WS2/Sb2Te3 van der Waals heterostructure / HSE06 with r2SCAN's spin-orbit shift / theoretical energy gap of Sb2Te3 0.718 eV / theoretical energy gap of WS2 2.04 eV